Formula  Space group  System  Functional  Remark  Result
Y3CBi  P63/mmc  -  SevenNet-l3i5 (machine-learned potential)  -  arithmetic mean of the Voigt and Reuss shear moduli 10.48 GPa; VRH Young's modulus 29.71 GPa; C11 100.3 GPa; C12 44.74 GPa; C13 34.35 GPa; C33 114.8 GPa
CaCu2Al  R-3m, #166  -  SOGGA  doubtful: it includes the strain energy of another functional's geometry  formation enthalpy -0.2 eV/atom
ordered PtSSe0.6Te0.4  P3m1, #156  neutral Te monovacancy (site 2 of 2), vs. pure elements, 45 atoms/cell  r²SCAN+D3(BJ)-ATM  -  defect formation energy 1.5 eV
La2YLuO6  R3, #146  -  MACE-MPA-0 (machine-learned potential)  -  isotropic aggregate VS 2.726 km s⁻¹; Debye characteristic temperature from elastic data 361.1 K
Ga2AlPAs2  Imm2, #44  (010) surface plane, 11.9 Å slab  LDA  doubtful: it includes the strain energy of another functional's geometry  surface energy 0.8 J m-2
Sr3Si2As4  C2/c, #15  (001) surface plane, 12.4 Å slab  r²SCAN  -  E_vac − E_VBM 4.3 eV
ScTaAl4  F-43m, #216  Hf atom occupying a Sc lattice site, site fraction 1/4  HSE  -  substitutional energy 0.2 eV
RbCdSbBr2Cl4  C2, #5  -  optPBE-vdW  doubtful  hole eff. mass (directional harmonic avg.) 3.136 m0
rhombohedral CaC6  -  La atom occupying a Ca lattice site, site fraction 1/8  HISS  -  electronic density of states near the Fermi level (within about 0.4 eV) 0.166 states/eV per atom
Ti2GaC MAX phase  -  -  WC  -  electronic density of states near the Fermi level (within about 0.4 eV) 0.390 states/eV per atom
Ga2CrAlO6  R3  -  SevenNet-l3i5 (machine-learned potential)  -  average volume per atom 10 Å³ per atom
Ti5Co6Ni  Immm  (001) surface, 5.9 Å film  r²SCAN  -  E_vac − EF 4.5 eV
CaY2Zn2  P4/mbm  (100) surface, 12.3 Å film  LDA  -  electronic density of states near the Fermi level (within about 0.2 eV) 1.202 states/eV per atom
ordered W0.5Mo0.5S1.5Te0.5  Pm, #6  free-standing 2D crystal, number of layers: 1  r²SCAN+D3(BJ)  -  formation enthalpy -0.7 eV/atom
La2WN4  Fddd  (001) surface, 9.8 Å film  r²SCAN  -  surface energy 1.0 J m-2
Cd5ZnS4Te2  P3m1  Se substituting for Te (site 2 of 2), 1 in 8  GGA-PBEsol  -  substitutional energy -0.6 eV
ordered W0.5Mo0.5Se0.5Te1.5  Pmn21, #31  free-standing 2D crystal, number of layers: 2  r²SCAN+rVV10  -  calculated lowest direct band-gap energy E_dir 0.954 eV
Sn2NiF6  P-3, #147  (10-10) surface plane, 5.1 Å slab  GGA-PBEsol  -  electron affinity (EA) 5.1 eV
Ti6CN  P-31c, #163  neutral N antisite on the C site, vs. pure elements, 48 atoms/cell  r²SCAN  -  defect formation energy -2.3 eV
Ta2Ru3IrAl2  P4mm, #99  neutral Ta monovacancy (8-fold site), cell size N_atoms = 32  SOGGA11  -  electronic density of states near the Fermi level (within about 0.4 eV) 0.447 states/eV per atom
PdAsS  P213, #198  P atom occupying a S lattice site, site fraction 1/8  r²SCAN  -  electronic density of states near the Fermi level (within about 0.4 eV) 0.412 states/eV per atom
Sn6SiO8  I-4m2, #119  Zr atom occupying a Sn lattice site, site fraction 1/12  GGA-PBEsol  doubtful: the moment doesn't fit the electron count, so bands are partly filled on this k-mesh  net magnetic moment of the simulation cell (spin only) 0.597 Bohr magnetons; largest on-site spin moment 0.041 Bohr magnetons
Pt3Cu4Al  R3m, #160  -  EAM (force field)  without LO-TO splitting  maximum zone-center phonon frequency (no LO-TO splitting) 278 cm^-1
RhCo3Al4  P4/mmm, #123  neutral Al antisite on the Rh site, cell size N_atoms = 32  SOGGA11  -  largest on-site spin moment 0.015 Bohr magnetons